Simulation summary

According to HSE06, the (10-10) surface of Nb3V3Pt2 (R32, rhombohedral) (6.1 Å film) (remark: doubtful: it includes the strain energy of another functional's geometry) has a surface energy of 2.82 J/m2.